rev-vdW-DF2 with HSE06 band edges gives a gadolinium atom occupying a zinc lattice site in MgZnO2 (space group Pmc21, No. 26) (an ordered alloy, with the pure elements as reservoirs) (remark: the guest's 4f shell is frozen; not checked against measurements) a defect formation enthalpy with the Fermi energy at midgap of -4.04 eV and a defect charge state q (E_F at midgap) of 1 e.

r2SCAN with HSE06 band edges gives an erbium atom occupying a carbon lattice site in Si2CN4 (space group Aea2, No. 41) (with the pure elements as reservoirs) (remark: not converged with the cell's size; the guest's 4f shell is frozen; not checked against measurements) a defect formation enthalpy with the Fermi energy at midgap of 0.58 eV and a defect charge state q (E_F at midgap) of -1 e.

HSE06 gives Ca on Hf's site in HfZrO4 (space group P-1) (an ordered alloy, with the pure elements as reservoirs) (remark: a hybrid suits this metal reservoir poorly; not checked against measurements) a defect formation enthalpy with the Fermi energy at midgap of 3.89 eV, a defect charge state q (E_F at midgap) of -2 e, a defect formation energy at the valence band maximum (q = 0) of 6.83 eV and a defect formation energy at the valence band maximum (q = -2) of 9.34 eV.

rev-vdW-DF2 with HSE06 band edges gives a cadmium atom occupying an antimony lattice site in BiSbTe3 (space group P2/m, No. 10) (an ordered alloy, with the pure elements as reservoirs) (remark: an unsure finite-size correction; not checked against measurements) a defect formation enthalpy with the Fermi energy at midgap of -0.32 eV and a defect charge state q (E_F at midgap) of -1 e.

HSE06 gives Rh on Zn's site in Zn4SeS3 (space group P-43m) (an ordered alloy, with the pure elements as reservoirs) (remark: a hybrid suits this metal reservoir poorly; not checked against measurements) a defect formation enthalpy with the Fermi energy at midgap of 2.09 eV, a defect charge state q (E_F at midgap) of 0.00 e, a defect formation energy at the valence band maximum (q = +1) of 1.60 eV, a defect formation energy at the valence band maximum (q = 0) of 2.09 eV and a defect formation energy at the valence band maximum (q = -1) of 4.23 eV.